First-principles data

Tl2PtSiS4 (space group I4/mcm) by r²SCAN+rVV10, averaged at 300 K => average hole effective mass 0.514 m0
Zn2Si2As3P (space group Fmm2) by r²SCAN+D4, averaged at 300 K => average hole effective mass 0.29 m0
TiHfKN3 (space group I4mm) by r²SCAN, averaged at 300 K => average hole effective mass 0.62 m0
Ca2PtTe2Cl4 (space group P-3m1) by r²SCAN, averaged at 300 K => average hole effective mass 1.21 m0
GaLaTeO6 (space group P312) by a calculation of effective masses (r²SCAN on HSE06's structure, without spin-orbit coupling) => average hole effective mass 3.62 m0, electron density-of-states effective mass 0.59 m0, electron effective mass in the lightest direction 0.60 m0, maximum directional electron effective mass 0.64 m0, CB to CB+1 separation ΔE at the CBM k-point 1.41 eV, hole density-of-states effective mass 10.56 m0
InSCl (space group Pmmn) by r²SCAN+rVV10, averaged at 300 K => average hole effective mass 0.88 m0
PdCuRb2Cl5 (space group P4/mmm) by a calculation of effective masses (r²SCAN on HSE06's structure, without spin-orbit coupling) => average hole effective mass 1.04 m0, electron density-of-states effective mass 0.53 m0, electron effective mass in the lightest direction 0.52 m0, maximum directional electron effective mass 0.55 m0, CB to CB+1 separation ΔE at the CBM k-point 3.53 eV, hole density-of-states effective mass 2.24 m0
Cs2HgPdI6 (space group I4/mmm) by r²SCAN+rVV10, averaged at 300 K => average hole effective mass 0.45 m0
Sc2Sr3O5I2 (space group I4/mmm) by r²SCAN+rVV10, averaged at 300 K => average hole effective mass 1.22 m0
beta-TeI by r²SCAN+rVV10, averaged at 300 K => average hole effective mass 0.71 m0
12R-PbI2 by a calculation of effective masses (r²SCAN on HSE06+D3's structure, without spin-orbit coupling) => average hole effective mass 0.74 m0, electron density-of-states effective mass 0.49 m0, electron effective mass in the lightest direction 0.27 m0, maximum directional electron effective mass 2.16 m0, CB to CB+1 separation ΔE at the CBM k-point 0.21 eV, hole density-of-states effective mass 0.69 m0
Ge4Te3Se (space group R3m) by r²SCAN+rVV10, averaged at 300 K => average hole effective mass 0.20 m0
PtGeTe (space group Pca2_1) by r²SCAN+rVV10, averaged at 300 K => average hole effective mass 0.23 m0
SbCl3 (space group P6_3/mmc) by r²SCAN+D4, averaged at 300 K => average hole effective mass 1.24 m0
HgZnI4 (space group C2/c) by r²SCAN, averaged at 300 K => average hole effective mass 1.60 m0
SiTe2 (space group I-42d) by r²SCAN+rVV10, averaged at 300 K => average hole effective mass 0.53 m0
CuPb4TlTe5 (space group I-4) by r²SCAN, averaged at 300 K => average hole effective mass 0.646 m0
SnYSbO6 (space group P321) by a calculation of effective masses (r²SCAN on HSE06's structure, without spin-orbit coupling) => average hole effective mass 11.96 m0, electron density-of-states effective mass 0.38 m0, electron effective mass in the lightest direction 0.38 m0, maximum directional electron effective mass 0.40 m0, CB to CB+1 separation ΔE at the CBM k-point 2.01 eV, hole density-of-states effective mass 18.83 m0
Zn2GeSe4 (space group I-42m) by r²SCAN, averaged at 300 K => average hole effective mass 0.89 m0
AlGa2InSb4 (space group Pmn2_1) by r²SCAN+rVV10, averaged at 300 K => average hole effective mass 0.32 m0
Ag2PtBr6 (space group R-3) by r²SCAN+rVV10, averaged at 300 K => average hole effective mass 2.67 m0
SnCsIBr2 (space group P4/mbm) by r²SCAN+rVV10, averaged at 300 K => average hole effective mass 0.10 m0
InCoNa2H6 (space group Fm-3m) by r²SCAN, averaged at 300 K => average hole effective mass 0.04 m0
ScOI (space group C2/m) by r²SCAN+D4, averaged at 300 K => average hole effective mass 0.79 m0